When Fm-3m Cu(100) on Pnma GdAlO3(100) is calculated with r2SCAN+rVV10 (remark: this method failed a lab check: work of separation), the work of separation W<sub>sep</sub> is 1.31 J/m2.
When Pnma Bi2S3(100) on I41/amd Mg2NF(101) is calculated with r2SCAN+rVV10 with HSE06 band edges, the VBM of Bi<sub>2</sub>S<sub>3</sub> relative to Mg<sub>2</sub>NF is -1.23 eV and the CBM of Bi<sub>2</sub>S<sub>3</sub> relative to Mg<sub>2</sub>NF is -3.27 eV.
When the V<sub>3</sub>Si(110) [Pm-3n]/CdS(110) [F-43m] interface is calculated with r2SCAN+rVV10, the shortest interatomic distance across the interface is 2.31 angstrom and the interface dipole potential step ΔV is -0.638 eV.
We ran r2SCAN on the amorphous SiO<sub>2</sub>/HfO<sub>2</sub> interface modified by an oxide layer of 75 at.% Tl and 25 at.% Sn on a cation basis (remark: a learned potential made the glass) and found that its increase in stack thickness is 2.62 angstrom and its per-cation energy referenced to the corresponding crystalline oxide is -0.398 eV.
When 1L-PtSe<sub>2</sub> contacted by Ca<sub>2</sub>N is calculated with r2SCAN+rVV10 (remark: the sheet didn't stay whole), the unrelaxed separation energy per unit area is 2.08 J/m2, the monolayer–substrate separation is 2.44 angstrom, the WF of the contact is 3.59 eV and the E<sub>vac</sub>(with sheet) − E<sub>vac</sub>(without sheet) is 1.15 eV.
When R-3c GaF3(10-14) on Fm-3m CsF(110) is calculated with r2SCAN+rVV10 with HSE06 band edges, the VBM of GaF<sub>3</sub> relative to CsF is -4.63 eV and the CBM of GaF<sub>3</sub> relative to CsF is -4.21 eV.
When P42/mnm TiO2(110) on F-43m GaSb(110) is calculated with r2SCAN+rVV10 with HSE06 band edges, the VBM of TiO<sub>2</sub> relative to GaSb is -2.41 eV and the CBM of TiO<sub>2</sub> relative to GaSb is 0.345 eV.
We ran r2SCAN+rVV10 on Fe(110) on KBr(110) (rock salt structure) and found that its equilibrium interfacial distance d<sub>0</sub> is 2.53 angstrom.